Simulation summary

- 3R delafossite YCuO2, C_O center: r2SCAN with HSE06 band edges no-phonon line energy for hole trapping by the defect in charge state -1 2.19 eV, Franck-Condon shift dFC for capture of a hole by a center of charge -1 0.51 eV, mean phonon energy of the q → q + 1 hole-capture transition with q = -1 50 meV, lower bound to the Huang-Rhys S factor for hole capture at a centre in charge state -1 10.1, ΔEb (classical, nonradiative hole capture, q = -1) 1.39 eV, Eem (radiative h⁺ capture, initial charge -1) 1.68 eV